Q: What does revPBE give for MoTa (Cmmm)?
A: The D(E) averaged from about 0.4 eV below to about 0.4 eV above EF is 0.703 states/eV per atom.

Q: What does LDA give for indium replacing aluminum in C15 Al2Ca (site fraction 1/16)?
A: The D(E) averaged from about 0.4 eV below to about 0.4 eV above EF is 0.516 states/eV per atom.

Q: What does GGA-PBE give for the (10-10) surface of WN (P63mc) (5.0 Å film) (remark: doubtful)?
A: The D(E) averaged from about 0.4 eV below to about 0.4 eV above EF is 0.790 states/eV per atom.

Task: estimate the LDA result for AlNaTe2 (Amm2).
Answer: D(E) averaged from about 0.4 eV below to about 0.4 eV above EF 0.358 states/eV per atom

Q: What does r²SCAN give for MoSiC2 (R3m)?
A: The D(E) averaged from about 0.4 eV below to about 0.4 eV above EF is 0.440 states/eV per atom.

Q: What does WC give for Li2AuP (P63/mmc)?
A: The D(E) averaged from about 0.4 eV below to about 0.4 eV above EF is 0.075 states/eV per atom.

Q: What does PBE+rVV10L give for zirconium replacing vanadium (5-fold site) in VBiC2 (P3m1) (25% Zr doping)?
A: The D(E) averaged from about 0.4 eV below to about 0.4 eV above EF is 0.401 states/eV per atom, the cell spin magnetic moment is 0.000 Bohr magnetons and the largest atomic spin magnetic moment is 0.000 Bohr magnetons.

Q: What does GGA-PBE give for Nb3CP2 (R32) (remark: doubtful)?
A: The D(E) averaged from about 0.4 eV below to about 0.4 eV above EF is 0.605 states/eV per atom.